{"formula": "amorphous In-Zn oxide (In:Zn = 1:5)", "case": "Zn atom (neighbours O at 1.94, 1.95, 1.98 and 2.08 Å; nearest metal Zn at 2.69 Å), defect-free, quenched sample 3", "xc": "r2SCAN", "remark": "not checked against measurements; a learned potential made the glass", "initial-state Zn 1s binding-energy shift (relative to its element's mean in the defect-free film) [eV]": 0.12}
{"formula": "m-HfO₂", "case": "lithium-yttrium pair (Liᵢ–Y_Hf), charge -1, spin 1/2, about C1 symmetry, nucleus: Hf with 7 O at 2.08 to 2.26 Å, 3.21 Å from the atom with the most spin", "xc": "r²SCAN on HSE06 geometries", "remark": "this charge is never the stable one", "net spin on the atom (in its Voronoi cell) [electrons]": 0.148}
{"formula": "SiO₂/Si₀.₇₅Ge₀.₂₅(110) strained to Si", "case": "O atom (bonded to 2 Si at 1.62 Å with an angle of 138°; 2.2 Å from the defect's centre; 1.8 Å into the amorphous SiO2 from the interface) at a Si dangling bond (backed by two O and one Si) with added Cl (charge 0; 1.8 Å into the amorphous SiO2 from the interface) in a stack", "xc": "PBEsol ΔSCF on HSE06 geometries", "remark": "atoms' shifts narrowly missed their lab check; one small model of the interface", "core-level O 1s binding-energy shift (relative to the same atom without the defect) [eV]": 0.17, "initial-state part of the O 1s shift (relative to the same atom without the defect) [eV]": 0.17, "final-state (screening) part of the O 1s shift (relative to the same atom without the defect) [eV]": 0.00}
{"formula": "ordered Hf₀.₅Zr₀.₅O₂", "sg": "Pc", "case": "substitutional tungsten impurity at the hafnium site, polar orthorhombic phase, Hf and Zr in alternate (001) planes, charge -1, spin 3/2, about C1 symmetry", "xc": "PBEsol on HSE06 geometries", "net spin on all the Hf atoms [electrons]": 0.07, "net spin on all the O atoms [electrons]": 0.70, "net spin on all the W atoms [electrons]": 1.98, "net spin on all the Zr atoms [electrons]": 0.25}
{"formula": "bare GaAs(110) following hydrogen adsorption, 4.4 × 10¹⁴ cm⁻² H added", "case": "removal of one surface atom as GaH3(g), 1.35 nm² cell", "xc": "HSE06//r²SCAN+rVV10", "remark": "not checked against measurements; an upper bound", "removal energy (at the easiest site found, with any ligands taken from the surface) [eV]": 4.12}
{"formula": "aqueous [WOCl(OH)3(H2O)]⁻", "case": "distorted octahedral, doublet", "xc": "ωB97M-V/SMD//B3LYP-D4 with no outer waters", "HOMO energy [eV]": -7.505, "LUMO energy (may be a diffuse state) [eV]": 0.738, "continuum solvation energy [kJ/mol]": -299.3, "dipole moment (about the center of mass) [D]": 7.55}
{"formula": "Mg3CdTe4", "sg": "P-43m", "case": "Gd on Mg's site, an ordered alloy, in the growth that favours it most, with chemical potentials relative to the elements of -2.64 eV for Gd and -1.02 eV for Mg", "xc": "r²SCAN+rVV10 with HSE06 band edges", "remark": "the guest's 4f shell is frozen; not checked against measurements", "formation energy with Fermi level at valence band top (charge +1) [eV]": -0.39, "formation energy with Fermi level at valence band top (charge -1) [eV]": 4.61, "formation energy with Fermi level at valence band top (charge -2) [eV]": 7.92, "formation energy with Fermi level at valence band top (charge -3) [eV]": 10.77, "formation energy with Fermi level in mid gap [eV]": 0.98}
{"formula": "amorphous InGaZnO_x (In/Ga/Zn molar ratio 2/3/1)", "case": "O atom (bonded to 1 In and 2 Ga; 3.51 Å from the defect) at an O vacancy (charge +2; the missing O was bonded to 4 In; nearest metals In at 2.2 Å, In at 2.4 Å, In at 2.6 Å, Ga at 2.7 Å and In at 2.8 Å)", "xc": "r2SCAN", "remark": "such values missed their lab check; a learned potential made the glass; the sign means little, as η is near 1", "quadrupole coupling C_Q of ¹⁷O [MHz]": 4.08, "field-gradient asymmetry η": 0.91}
{"formula": "tetragonal SrTiO₃", "case": "substitutional technetium impurity at the titanium site, charge 0, spin 3/2, about C1 symmetry, nucleus: Tc with 6 O at 1.97 to 2.00 Å, part of the defect and with the most spin", "xc": "PBEsol on HSE06 geometries", "remark": "not checked against measurements; some of the distortion may be the host's own; the sign means little, as η is near 1", "quadrupole coupling eQVzz/h of ⁹⁹Tc [MHz]": 0.61}
{"formula": "bixbyite (Ia-3) Y₂O₃ with a hydroxylated (111) face carrying bridging OH at an areal density of 3.1 nm⁻²", "case": "N atom (in C6H18N3Ti; bonded to 2 C and Ti, and to Y of the surface; one of 2 alike) of the adsorbed product of the step O-H* + Ti(NMe2)4 → O-Ti(NMe2)3* + HNMe2, coverage 0.52 per nm²", "xc": "r²SCAN on r²SCAN+rVV10 geometries", "remark": "the product may have lower forms", "Bader charge of N (ground state) [e]": -1.29, "Bader charge of N (with the core hole, counting its charge) [e]": -1.20, "adsorbate's gain of Bader electrons with the core hole (which overstates the charge transfer)": 0.19, "range of the initial-state N 1s shifts over the like atoms (highest less lowest) [eV]": 0.07}
{"formula": "cubic Al", "sg": "Fm-3m", "case": "Hf randomly substituted for Al, 12.0 per 100 lattice sites", "xc": "PBEsol", "density [g/cm³]": 4.46, "volume change from the perfect crystal with as many sites (uncertain by 0.5 points or more) [%]": 3.8}
{"formula": "free-standing (001) slab of polar orthorhombic (Pca21) Hf₀.₅Zr₀.₅O₂ with 6 cation layers", "case": "polar axis c, Hf and Zr in alternate planes, 1×2 cell, with 2 × (OH⁻ added on the positive face and H⁺ added on the negative face), doped with 1 Ca for Hf and 1 O vacancy per 53 Å² cell, dopants in the outermost cation layer at the polarization's negative face", "xc": "r²SCAN+rVV10", "remark": "not checked against measurements", "solution energy (taking up rock-salt CaO and giving off monoclinic HfO2) [eV per Ca]": -0.969}
{"formula": "NbAl3", "sg": "I4/mmm", "case": "P trapped at a vacancy of Al, the lowest of the inequivalent Al sites, P next to 8 Al and 4 Nb", "xc": "r²SCAN+rVV10 on rescaled r²SCAN geometries", "remark": "not checked against measurements; includes the vacancy's move to another kind of site", "binding energy of interstitial P to the vacancy (positive if they attract, without zero-point energy) [eV]": 5.95, "binding energy of interstitial P to the vacancy (positive if they attract, with zero-point energy from r2SCAN) [eV]": 5.98}
{"formula": "isolated Cl adatom on Ru(10-10)", "xc": "r²SCAN+rVV10", "remark": "this method missed its lab check on barriers; the slab's magnetism may be an artefact", "hopping diffusion barrier in the easiest direction [eV]": 0.394}
{"formula": "gas-phase protonolysis MoOF₄ + CH₃CH(CH₃)OH → MoO(CH₃CH(CH₃)O)F₃ + HF", "xc": "transition-state theory with Eckart tunneling on PBE0-D3(BJ)//ωB97X-D3(BJ)", "remark": "the same calculation in ωB97M-V missed its lab check on rates", "log10 of the rate constant in cm³ molecule⁻¹ s⁻¹ (100 °C, high-pressure limit)": -15.3, "log10 of the rate constant in cm³ molecule⁻¹ s⁻¹ (200 °C, high-pressure limit)": -15.2, "log10 of the rate constant in cm³ molecule⁻¹ s⁻¹ (300 °C, high-pressure limit)": -15.2, "log10 of the rate constant in cm³ molecule⁻¹ s⁻¹ (400 °C, high-pressure limit)": -15.1}
{"formula": "amorphous In-Ga-Zn oxide (In:Ga:Zn = 1:4:1)", "case": "Ga atom (neighbours O at 1.82, 1.87 and 1.94 Å; H at 1.57 Å; nearest metal Ga at 3.14 Å; 1.57 Å from the defect) at an O vacancy holding two H (charge +2; as one H on metal and a hydroxyl; the missing O was bonded to 2 Ga and 1 Zn; nearest metals Ga at 1.9 Å, Ga at 2.2 Å, Zn at 2.6 Å, Ga at 3.0 Å and Ga at 3.6 Å)", "xc": "r²SCAN ΔSCF", "remark": "not checked against measurements; a learned potential made the glass; without the cell's charged background, about 0.2 eV higher per unit of positive charge", "core-level Ga 2p binding-energy shift (relative to its element's mean in the defect-free film) [eV]": 0.44}